Calculated properties

| formula | case | theory | remark | result |
|---|---|---|---|---|
| SiOCH modeled as methylated amorphous SiO2 with 2.8 Si-CH3 and 1.4 OH groups per nm², following O-H* + WF6 → O-WF5* + HF | reaction WF5* + H2 → WHF4* + HF, 1.45 nm² supercell | HSE06-D3(BJ)//r2SCAN+rVV10 | not checked against measurements; one patch of a glass that a learned potential made; the slab may have a lower form | activation energy E_a referenced to the adsorbed state 1.79 eV; TS energy relative to separated reactants 1.68 eV; ΔE_r for forming the adsorbed products from the non-interacting reactants 1.21 eV; E(separated products) − E(separated reactants) 1.40 eV; gaseous product desorption energy 0.19 eV |
| RhF → Rh + F (gas phase) | - | CCSD(T)//ωB97X-D3(BJ) | not checked against measurements; a ground state's spin is unsure; an atom's spin-orbit lowering may be too small | bond dissociation energy at 0 K 3.95 eV |
| β-Si3N4(0001) slab terminated by 6.0 NH2 and 6.0 NH per square nanometer of surface | Hf atom (in C6H18HfN3; bonded to 3 N, and to 2 N of the surface) of the adsorbed product of the step N-H* + HfCp(NMe2)3 → N-Hf(NMe2)3* + CpH, adsorbate coverage of 0.67 per nm² | HSE06 ΔSCF on r2SCAN+rVV10 geometries | its lab check passed, but had no case like this; its calibration, in a metal, may not carry over; the product may have lower forms; less sure for a transition metal in a compound | Hf 4f7/2 BE (vs. E_vac of the adsorbate-free surface, one-point calibration to experiment) 19.16 eV |
| InAs:Zn (F-43m, N_Zn = 2.8×10²⁰ cm⁻³, 1.56% of In sites) | periodically arranged neutral impurities, cell dimensions from r2SCAN+rVV10 for the undoped crystal, no spin-orbit interaction | TASK on r2SCAN geometries | the same calculation in HSE06 missed its lab check | computed shift in band-gap energy when the undoped host is given as many holes, balanced by a uniform negative background charge 0.006 eV; blue shift of the absorption edge of the undoped host at the same hole concentration in jellium 0.251 eV; hole optical effective mass (undoped host, same hole concentration, jellium background) 0.452 m₀; unscreened ħω_p (undoped host, same hole concentration in jellium) 0.920 eV |